{"compound": "monoclinic RbNaAsS3", "space_group": "C2/m", "method": "hybrid DFT (HSE06)", "calculated smallest direct gap [eV]": 2.57, "calculated E_g (with SOC) [eV]": 2.51}
{"compound": "monoclinic K2ScPaTe4 (potassium scandium protactinium telluride)", "space_group": "P2/m", "method": "r2SCAN+rVV10", "Sc-projected spin moment magnitude from a calculation with spin-orbit coupling [Bohr magnetons]": 0.21, "Pa-projected spin moment magnitude from a calculation with spin-orbit coupling [Bohr magnetons]": 1.23}
{"compound": "monoclinic MgV3O8 (magnesium vanadium oxide)", "space_group": "Cm", "method": "r2SCAN+U shifted to the HSE06 gap", "refractive index n (λ → ∞)": 2.48, "clamped-ion dielectric permittivity ε(∞)": 6.14, "refractive index at a wavelength of 589 nm": 2.51, "long-wavelength birefringence": 0.162, "birefringence Δn at 589 nm": 0.890, "energy at which direct absorption first reaches 1 per micrometre [eV]": 1.94}
{"compound": "cubic PtAlGe (platinum aluminum germanide)", "space_group": "F-43m", "method": "DFT (r2SCAN)", "shear modulus G [GPa]": 31.1, "Young's modulus [GPa]": 86.7, "Poisson's ratio": 0.40, "ρ [g/cm3]": 9.40, "incompressibility K [GPa]": 139, "universal elastic anisotropy index": 0.25}
{"compound": "triclinic Hf15SiO32", "space_group": "P1", "method": "DFT (r2SCAN)", "atomic volume [Å³ per atom]": 11}
{"compound": "Na3GeS3", "space_group": "P21/c", "method": "DFT (r2SCAN)", "Ge 4s PDOS per atom integrated over occupied states": 1.2, "centroid of the occupied Ge 4s PDOS (E_VBM = 0) [eV]": -9.39, "Ge 4p PDOS per atom integrated over occupied states": 2.4, "S 3p PDOS per atom integrated over occupied states": 5.0, "centroid of the occupied S 3p PDOS (E_VBM = 0) [eV]": -1.81}
{"compound": "hexagonal Co-Rh compound Co7Rh", "space_group": "P-6m2", "method": "DFT (r2SCAN)", "mean Bader charge on cobalt atoms [e]": 0.08, "mean Bader charge on rhodium atoms [e]": -0.55}
{"compound": "monoclinic Ba2Ti6O13 (barium titanium oxide)", "space_group": "C2/m", "method": "r2SCAN+U", "elastic modulus c11 [GPa]": 164, "elastic modulus c12 [GPa]": 95.5, "elastic modulus c13 [GPa]": 90.2, "elastic modulus c22 [GPa]": 306, "elastic modulus c23 [GPa]": 82.4, "elastic modulus c33 [GPa]": 270}